DFT results

amorphous InGaZnO4 (a-InGaZnO4), O atom (bonded to 1 In and 2 Ga; 3.26 Å from the defect) at interstitial H (charge +1; as a hydroxyl; nearest metals In at 2.6 Å, Ga at 2.7 Å, Zn at 2.7 Å, Zn at 2.8 Å and Ga at 3.0 Å)
functional: LAK on r2SCAN geometries
remark: such values missed their lab check; a learned potential made the glass
quadrupole coupling C_Q of ¹⁷O: 4.74 MHz